We ran PET-OMat-S+D3(BJ) (machine-learned potential) on Cd2 Hg1 S3 (space group I-4m2, No. 119) (under biaxial strain of -1% in the (001) plane) and found that its softest optical mode frequency at q = 0 (negative if unstable) is 28.03 1/cm.

When Ba1 O6 Sn3 Sr2 (space group C2, No. 5) (under biaxial strain of -1.2% in the (001) plane) is calculated with DFT (r2SCAN), the computed band gap is 0.40 eV.